Calculated properties

compound, symmetry, case, functional, remark, result
adsorbed Ti atom on the Si termination of C49 TiSi2(021), -, "ideal, unreconstructed surface", r²SCAN + transition-state theory with r²SCAN vibrations, "this method missed its lab check on pure metals' adatoms; uses lower magnetic states in which it wasn't relaxed; another, rearranged cut of this plane is lower; this ideal face wouldn't be stable in equilibrium", "log10 of the defect diffusion coefficient along [100] in cm²/s at 300 °C -13.4; log10 [δ_sD_s (cm³/s)] along [100], 100 °C, stoichiometric compound -46.8; log10 [δ_sD_s (cm³/s)] along [100], 300 °C, stoichiometric compound -33.8; log10 [δ_sD_s (cm³/s)] along [100], 400 °C, stoichiometric compound -30.2"
alpha-quartz O2Si, P3221, "O(i)–H(i) pair, total magnetic moment 0 μB for q = +1 and 1 μB for q = 0, metastable configuration at q = 0", HSE, a lower electronic state was found; one vibration describes it poorly; such values missed their lab check, "Huang–Rhys factor for lattice relaxation after the charge-state change 0 → +1, evaluated in charge state +1 65; ħΩ (charge +1, +1/0 configuration coordinate) 47 meV; Huang–Rhys factor for lattice relaxation after the charge-state change +1 → 0, evaluated in charge state 0 130; ħΩ (charge 0, +1/0 configuration coordinate) 38 meV"
gaseous Ni(CO)2(NCMe), -, name: (acetonitrile)dicarbonylnickel, B2GP-PLYP-D3(BJ)//ωB97X-D3(BJ), not checked against measurements; the double hybrid and the other functionals disagree, vertical ionization energy 8.55 eV; adiabatic IE 8.19 eV
"gas-phase ion-pair formation e⁻ + 1,3,5-C6H3F3 → C6H2F3⁺ (SMILES Fc1[c]c(F)cc(F)c1) + H⁻ + e⁻", -, "parent molecule: 1,3,5-trifluorobenzene", ωB97M-V//ωB97X-D3(BJ), not checked against measurements, 0 K thermochemical threshold energy 13.78 eV
diamond cubic Si, Fd-3m, "C on Si's site next to a vacancy of Si, charge -1, spin 1/2, about Cs symmetry, nucleus: Si with 4 Si at 2.35 to 2.36 Å, 3.81 Å from the atom with the most spin, mean of 2 alike", DD-PBE0 on HSE06 geometries, -, spin density integrated over the atom's Voronoi cell 0.037 electrons
gaseous BF3(NHMe2), -, name: (dimethylamine)trifluoroboron, ωB97X-D3(BJ), -, centre-to-ligand B–F distance 1.380 angstrom; interatomic distance d(B-N) 1.662 angstrom; min ∠F-B-F 113 degrees; largest angle subtended at B by two F atoms 114 degrees; smallest F–B–N bond angle 105 degrees; largest ∠F–B–N 106 degrees
AlNi, Pm-3m, "ledge along [011] on the (100) surface terminated by the Al layer, stoichiometric step of single-layer height, not reconstructed, (2 -1 1) vicinal model, terrace width = 4.0 Å, energetically preferred edge termination (PBEsol, midpoint chemical potentials), lowest edge coordination number 6 at Al", r²SCAN+rVV10 on rescaled PBEsol geometries, "rough, as it depends on the slab's thickness; such dipoles came out smaller than the few measured ones", step-edge dipole p_step per unit cell along the step (positive if the work function drops) -0.007 D
amorphous InGaZnO4 with a low mass density of 5.53 g cm⁻³, -, "O atom (of a hydroxyl; neighbours Ga at 1.98 Å (which has 5 O), Zn at 2.04 Å (5 O), Ga at 2.26 Å (5 O); H at 0.967 Å; 0.97 Å from the defect) at interstitial H (charge +1; as a hydroxyl; nearest metals Zn at 2.4 Å, Ga at 2.6 Å, Ga at 2.6 Å, In at 3.1 Å and Zn at 3.2 Å), broadening width 1 eV, energies corrected to reproduce the experimental peak in ZnO", r²SCAN with a full core hole, not checked against measurements; a learned potential made the glass, peak absorption cross section at the oxygen K edge (1st peak out of 3) 1.31 Mb; oxygen K-edge photoabsorption cross section at peak 2 of 3 0.88 Mb; oxygen K-edge X-ray absorption cross section at peak 3 of 3 0.39 Mb
wurtzite CdSe, -, "Ga(Cd) defect, Δμi = 0 for all elements, relative to the elemental phases", r²SCAN+rVV10 with HSE06 band edges, not checked against measurements, defect formation enthalpy with the Fermi energy at midgap -0.19 eV; stable charge state q at midgap EF 1 e
TiCl3(OH) → TiCl2(OH) + Cl (gas phase), -, -, CCSD(T)//ωB97X-D3(BJ), not checked against measurements; some of this molecule's thresholds have a large triples correction, bond dissociation energy (BDE) at 0 K 3.99 eV
bixbyite In2O3, Ia-3, "V(O)–Mg(In) pair, charge +2, spin 1/2, on the In site with 6 O at a mean 2.19 Å, about C1 symmetry, nucleus: In with 6 O at 2.17 to 2.19 Å, 3.68 Å from the atom with the most spin", DD-PBE0 on HSE06 geometries, the isotropic part lacks core polarization, "isotropic hyperfine coupling constant a_iso for ¹¹⁵In -47.3 MHz; axial component of the ¹¹⁵In hyperfine tensor, (A∥ − a_iso)/2 -0.94 MHz"
"SiHMe3 adsorbed on fluorinated monoclinic HfO2(-111), with 18.3 F per nm²", -, "non-dissociative adsorption, θ = 0.76 nm⁻²", r²SCAN+rVV10, "the surface is metastable, as it has a lower form; a bond of the surface opens", net charge of the adsorbed species by Bader partitioning 0.14 e; vacuum level shift ΔE_vac due to adsorption -0.59 eV
reaction RuI* → Ru* + I* on Ru/Si-terminated CsCl-type RuSi(110), -, -, harmonic transition-state theory on RPBE//rev-vdW-DF2, -, lg(k_fwd/s⁻¹) at 200 °C 7.3; lg(k_fwd/s⁻¹) at 300 °C 8.1; lg(k_fwd/s⁻¹) at 400 °C 8.8; base-10 logarithm of the per-site reverse rate constant in s⁻¹ at 300 °C and unit coverages 10.9
chromium–tin neutral-atom pair in isolation, -, "lowest state identified, spin-unrestricted SCF", scalar-relativistic MP2, unlike r2SCAN's, net number of unpaired electrons at 2.2 Å 8; net number of unpaired electrons at 2.4 Å 8
antipolar orthorhombic (Pbca) Hf0.5Zr0.5O2 with Sn on 6.25% of the cation sites, -, "stress-free, one quasi-random Hf15Zr15Sn2O64 cell", r²SCAN, not checked against measurements, short lattice constant of the pseudocubic cell 5.025 angstrom; length of the middle pseudocubic axis 5.079 angstrom; pseudocubic long-axis length 5.246 angstrom
aqueous reaction of the F⁻ ion with SiF3-OB(OH)2 (a cluster representing borosilicate glass) that breaks the Si-O bond, -, "3 added explicit waters, c(etchant) = 1 mol/L, along the associative path", r²SCAN-D4/SMD//B3LYP-D4, this method missed its lab check, ΔG(isolated reactants → Si–O cleavage TS4) at 25 °C -22.3 kJ/mol; ΔG of the product complex vs. separated reactants (25 °C) -44.0 kJ/mol
"Pca2_1 HfO2:(Gd,Ti) with 6.25% Gd and 3.12% Ti on the cation sublattice and 1.56% charge-compensating V_O on the O sublattice", -, "at zero stress, one Hf29Gd2TiO63 SQS realization, spatially uniform switching, roles of polar and spacer layers exchanged", r²SCAN+rVV10, this method missed its lab check; another path to the same state is lower; real films switch at far lower fields, "forward-switching intrinsic Ec, from the steepest gradient of the energy–polarization path 14.8 MV/cm; Ec,int from the path's maximum slope, backward direction 13.7 MV/cm"
adsorbed Rh monomer on ML 1T-HfS2, -, with any surface reaction taken into account, HSE06+D3(BJ)//r²SCAN+rVV10, "the same calculation in r2SCAN+rVV10 missed its lab check; it reacts with the surface, and a lower structure may well be missing", single-atom adsorption strength relative to the gas-phase atom (higher = more strongly bound) 3.94 eV
"loss of one H atom from adsorbed CH3NC(CH3)N to the Cu(111) surface, leaving CH3C(N)NCH2* and H*", -, -, harmonic transition-state theory on optB88-vdW//rev-vdW-DF2, the same calculation in rev-vdW-DF2 missed its lab check on barriers, lg(k_fwd/s⁻¹) at 200 °C 0.3; lg(k_fwd/s⁻¹) at 300 °C 2.4; lg(k_fwd/s⁻¹) at 400 °C 3.9; base-10 logarithm of the per-site reverse rate constant in s⁻¹ at 300 °C and unit coverages 8.7
the gas-phase reaction AlF → Al + F, -, -, a collision-limit estimate on r²SCAN-D4//PBE0-D3(BJ), not checked against measurements, log10 of an upper bound on the high-pressure rate constant in s⁻¹ at 200 °C -57.4; log10 of an upper bound on the high-pressure rate constant in s⁻¹ at 300 °C -44.6; log10 of an upper bound on the high-pressure rate constant in s⁻¹ at 400 °C -35.6
CH3N(CH2)CHCHN(CH2)CH3(ads) → CH3N(CH2)CHCHN(CH2)CH2(ads) + H(ads) on Ni-terminated δ-Ni2Si(100) (axes b < a < c), -, -, harmonic transition-state theory on r²SCAN+rVV10//rev-vdW-DF2, the same calculation in rev-vdW-DF2 missed its lab check on barriers, lg(k_fwd/s⁻¹) at 200 °C 2.0; lg(k_fwd/s⁻¹) at 300 °C 3.9; lg(k_fwd/s⁻¹) at 400 °C 5.3; base-10 logarithm of the per-site reverse rate constant in s⁻¹ at 300 °C and unit coverages 7.9
hydroxyl-terminated α-Al2O3(0001) (15.3 μ-OH/nm²), -, "band of the bend of OH bonded to two Al and Hf (mixed with the bend of OH bonded to two Al; the 2nd highest in wavenumber of 3 such; 2 modes per cell) at the reacting site after the step O-H* + Hf(OMe)4 → O-Hf(OMe)3* + MeOH, cell area 1.4 nm²", rev-vdW-DF2, such values missed their lab check in r2SCAN+rVV10; the product may have lower forms, intensity-weighted band centre (harmonic) 904 cm-1
nitrided SiO2 on Si(001), -, Si atom (bonded to 1 F at 1.60 Å and 3 Si at 2.34 to 2.40 Å; bonded to the added F; 1.4 Å into the Si from the interface) at a Si dangling bond (backed by three Si) with added F (charge 0; 0.6 Å into the Si from the interface) in a stack, HSE06 ΔSCF, atoms' shifts narrowly missed their lab check; one small model of the interface; the frozen core made Si's shifts 12% too large in test molecules, Si 2p binding energy shift with respect to the average in the interior of defect-free silicon 1.12 eV
NiSbZr, Pnma, "geometry optimized at the r²SCAN level, axis convention b < a < c", r²SCAN + spin-orbit coupling, -, average Fermi velocity 3.41 ×10⁵ m/s